First-principles data

1. BeGeK2Te4 in I-4, tetragonal, (001) plane strained biaxially by +3%: hybrid DFT (HSE06) calculated VBM–CBM gap 1.5 eV
2. GeLa2Rh3 in R-3m, rhombohedral, in the Y2Rh3Ge lattice: DFT (PBEsol) phonon-limited in-plane resistivity ρ_ab at room temperature 32.35 μΩ-cm, c-axis electron-phonon resistivity at room temperature 16.58 μΩ-cm, λ 0.429, average distance an electron travels between collisions at room temperature 5.795 nm